First-principles data

compound & case & theory & remark & result \\
\hline
Si(100)-(2×1), with one Cl on each dimer atom & etch step (*O)(*Si)(*SiCl)SiCl + HCl(g) → (*O)(*SiCl)SiCl2 + *SiH (HCl breaking the Si-Si back bond; O inserted in one of its back bonds), 1.18 nm² cell & rev-vdW-DF2//r2SCAN+rVV10 & not checked against measurements & adsorption energy before reaction (negative if bound) -0.14 eV; reaction energy (from the separated reactants to the product) -0.53 eV \\
α-cristobalite SiO$_2$ cut along the (101) plane and hydroxylated to 4.9 Q³ Si–OH groups per nm² & etch step (*O)2SiF2 + NH3(g) → (*O)SiF2(NH2) + *OH (NH3 breaking the Si-O back bond; once the site has reacted with 1 HF), 1.63 nm² supercell & HSE06-D3(BJ)//r2SCAN+rVV10 & not checked against measurements & adsorption energy before reaction (negative if bound) -0.69 eV; reaction energy (from the separated reactants to the product) 0.27 eV; reaction energy (from the separated reactants to the product, at the best site found) 0.13 eV \\